Computed values

## HfRh2Co [P4/mmm]
r2SCAN meta-GGA results
formation energy: -0.63 eV per atom

## ScHOSe [P21/m]
r2SCAN meta-GGA results
formation energy: -2.01 eV per atom

## Ta4WMo [P4/mmm]
PET-OMat-S (machine-learned potential) results
formation energy: -0.11 eV per atom

## Ca4PBiCl2 [P2/m]
HSE06 hybrid DFT results
formation energy: -1.60 eV per atom

## Ni4GeSi [P4mm]
PET-OMat-S (machine-learned potential) results
formation energy: -0.38 eV per atom

## AgBSnO4 [I-4]
r²SCAN+rVV10 results
remark: doubtful: it includes the strain energy of another functional's geometry
formation energy: -1.66 eV per atom

## CuInSe2 [I-42m]
DFT (PBEsol) results
formation energy: -0.31 eV per atom
experiment: CuInSe2 (I-42d): formation enthalpy = -200 kJ/mol

## LuRhPtAu [Pmmm]
SCAN results
remark: doubtful: it includes the strain energy of another functional's geometry
formation energy: -0.91 eV per atom

## HfNiPtPd [Pmmm]
HSE06 hybrid DFT results
remark: doubtful: it includes the strain energy of another functional's geometry
formation energy: -0.93 eV per atom

## Hf4AgGaN2 [P-6m2]
r²SCAN+SOC results
formation energy: -1.07 eV per atom

## Ta3MoRu4Au4 [Imm2]
HSE06 hybrid DFT results
formation energy: -0.14 eV per atom

## V4W [I4/m]
PET-OMat-S (machine-learned potential) results
formation energy: -0.03 eV per atom

## BaZn2Sb [P4mm]
DFT (PBEsol) results
formation energy: -0.21 eV per atom

## scandium(III) sulfide (Sc2S3) [C2/m]
HSE06 hybrid DFT results
formation energy: -2.12 eV per atom
experiment: Sc2S3 (Fddd): formation enthalpy = -1171.5 kJ/mol (298 K)

## Ag2ZnSnS3Te [Cm]
r²SCAN+rVV10 results
remark: doubtful: it includes the strain energy of another functional's geometry
formation energy: -0.43 eV per atom

## Zr3SeS2H3Cl3 [Cm]
r²SCAN+D3(BJ) results
formation energy: -1.57 eV per atom

## WPt3 [Pm-3m]
rev-vdW-DF2 results
formation energy: -0.04 eV per atom

## Sr5MgSe4S2 [C2/m]
r2SCAN meta-GGA results
formation energy: -2.21 eV per atom

## CaHfIrAl [F-43m]
PET-OMat-S (machine-learned potential) results
formation energy: -0.42 eV per atom

## MgPtNiZn [I-4m2]
HSE06 hybrid DFT results
remark: doubtful: it includes the strain energy of another functional's geometry
formation energy: -0.57 eV per atom

## SrMnIrP2 [I-4m2]
HSE06 hybrid DFT results
formation energy: -0.54 eV per atom

## HgZnS2 [P3m1]
PET-OMAD-S (machine-learned potential) results
formation energy: -0.47 eV per atom

## TiAu5 [P-62m]
revTPSS results
formation energy: -0.21 eV per atom

## Sc2HfTe4 [Cmmm]
AM05 results
remark: doubtful: it includes the strain energy of another functional's geometry
formation energy: -1.04 eV per atom

## Nb5Mo [Cmmm]
SevenNet-0 (machine-learned potential) results
formation energy: -0.09 eV per atom

## TiRh4Zn2Ge [P4/mmm]
MS-PBEl results
remark: doubtful: it includes the strain energy of another functional's geometry
formation energy: -0.71 eV per atom

## InGaSbAs [Pmc21]
r2SCAN meta-GGA results
formation energy: -0.27 eV per atom

## NiCu2Si [I4/mmm]
r2SCAN meta-GGA results
formation energy: -0.17 eV per atom

## Ti4Pt4GeSi3 [I-42m]
SCAN results
remark: doubtful: it includes the strain energy of another functional's geometry
formation energy: -1.22 eV per atom

## Ba3Pd3Zn3CdSi2 [Cm]
DFT (PBEsol) results
formation energy: -0.45 eV per atom

## ZrTiSn2S2Se6 [Cm]
PET-MAD-S 1.6+D3(BJ) (machine-learned potential) results
formation energy: -0.98 eV per atom

## Hg4S3Te [P-4m2]
PET-OMat-S (machine-learned potential) results
formation energy: -0.12 eV per atom